Within HSE06 ΔSCF on r2SCAN+rVV10 geometries, an O atom (in MoO2; bonded to Mo, and to Hf of the surface) of the adsorbed product of the step O-H* + O-MoO2Cl* → (O)2MoO2* + HCl (earlier: MoO2Cl2 binds at O-H and loses Cl as HCl) on hydroxylated monoclinic HfO2(-111), with 2.3 terminal OH and 2.3 bridging OH per nm² (coverage 0.76 per nm²) (remark: its lab check passed, but had no case like this; the product may have lower forms) is found to have an O 1s core ionization energy (relative to the vacuum level of the surface with no adsorbate, calibrated using one experimental peak) of 535.28 eV and a ΔBE(O 1s) vs. the substrate peak of 0.09 eV.
An O atom (in C5CrO5; bonded to C; 5.4 Å above the adsorbate-free surface's top heavy atom) of the adsorbed product of the step Cr(CO)6 → Cr(CO)5* + CO on hydroxylated α-Al2O3(0001), with 15.3 bridging OH per nm² (coverage 0.73 per nm²) was studied in HSE06 ΔSCF on r2SCAN+rVV10 geometries (remark: its lab check passed, but had no case like this; the product may have lower forms), where its O 1s core ionization energy (relative to the vacuum level of the surface with no adsorbate, calibrated using one experimental peak) equals 537.37 eV and its ΔBE(O 1s) vs. the substrate peak equals 3.21 eV.
Within r2SCAN ΔSCF on r2SCAN+rVV10 geometries, a surface O atom (bonded to 3 Zr, and to O of the adsorbate; 0.6 Å below the adsorbate-free surface's top heavy atom) beside adsorbed atomic O on clean monoclinic ZrO₂(1̄11) slab (adsorbate coverage of 0.75 per nm²) (remark: its lab check passed, but had no case like this; less sure, as electrons probably drifted into a level that the hole pulls down) is found to have an O 1s core ionization energy (relative to the vacuum level of the surface with no adsorbate, calibrated using one experimental peak) of 537.63 eV, a ΔBE(O 1s) vs. the substrate peak of 2.48 eV and a ΔBE_final(O 1s) vs. substrate peak of 0.47 eV.
Within r2SCAN ΔSCF on r2SCAN+rVV10 geometries, a surface O atom (bonded to Si, and to Sn of the adsorbate; 0.3 Å below the adsorbate-free surface's top heavy atom) beside the adsorbed product of the step O-SnMe(NMe2)2* + O3 → O-Sn(NMe2)2(OOOMe)* (earlier: SnMe(NMe2)3 binds at O-H and loses NMe2 as HNMe2) on α-cristobalite SiO₂(101) surface with 4.9 single silanol groups per nm² (adsorbate coverage of 0.61 per nm²) (remark: its lab check passed, but had no case like this; the product may have lower forms) is found to have an O 1s core ionization energy (relative to the vacuum level of the surface with no adsorbate, calibrated using one experimental peak) of 537.12 eV, a ΔBE(O 1s) vs. the substrate peak of -0.85 eV, an O 1s initial-state shift vs. the substrate line of -0.21 eV and a ΔBE_final(O 1s) vs. substrate peak of -0.64 eV.